First-principles data

ordered W0.5Mo0.5S2, nanosheet, +0.8% uniaxial strain along a shortest lattice vector by revPBE -> IP 5.72 eV
SbScSeTe2, nanosheet by PBE (remark: doubtful) -> IP 5.07 eV
Ge5Pb3S3Se5, nanosheet, on the lattice of Sn3Ge5S3Se5 by PBE (remark: doubtful) -> IP 4.90 eV
S4Se2W3, nanosheet by r²SCAN (remark: doubtful) -> IP 5.40 eV